ClGe₃HS₅ (P1) / r2SCAN+D4 / density ρ 2.68 g/cm³ / energy relative to competing phases 32 meV per atom
LuCoGeH (P4/nmm) / r²SCAN / calculated energy band gap 0.00 eV
LiB3O5 (Pna21) / r²SCAN / mean atomic volume 7.4 A^3/atom
Cr₄Sb₄TeZn (P3m1) / r²SCAN / net magnetic moment μ 0.01 Bohr magnetons per atom
HO₄V₂ (Pm) / r2SCAN+U+rVV10 / density ρ 4.40 g/cm³ / energy relative to competing phases 26 meV per atom
AlNi₄Ti₃ (Im-3m) / PBE / density ρ 6.32 g/cm³ / crystal binding energy relative to isolated atoms 5.21 eV/atom / density of states at the Fermi energy 1.24 per eV per atom
P4S5 (P21/m) / r2SCAN+rVV10 / O₂ mass uptake (step 1) 16.1 %
Ba₃O₆Tm₂ (Cmcm) / HSE06 (remark: 4f levels left out) / calculated smallest direct gap 3.91 eV
H₅Pd₂Rh (P3m1) / r²SCAN / density ρ 8.73 g/cm³ / energy relative to competing phases 23 meV per atom / crystal binding energy relative to isolated atoms 3.21 eV/atom / density of states at the Fermi energy 0.19 per eV per atom
IrNaS₂ (R-3m) / r2SCANh / calculated smallest direct gap 2.16 eV / calculated band gap including spin-orbit coupling 2.08 eV / density ρ 6.57 g/cm³ / energy relative to competing phases 17 meV per atom
LiLu₅O₁₂Ti₂ (Cc) / r2SCANh / heat of formation -3.59 eV/atom
Ir₂S₃Si (P2₁) / HSE06 / calculated smallest direct gap 1.45 eV